DFT results

compound & space group & method & N(E) within ~0.4 eV of E$_F$ [states/eV per atom] \\
\hline
Be$_{12}$Pd & I4/mmm & r2SCAN+rVV10 & 0.151 \\